DFT results

According to DFT-LDA, Ba6HfTiO10 (I-42m) (remark: doubtful: it includes the strain energy of another functional's geometry) has an energy of mixing from Ba3TiO5 and Ba3HfO5 in the I4/mcm structure of 5.159 meV/atom.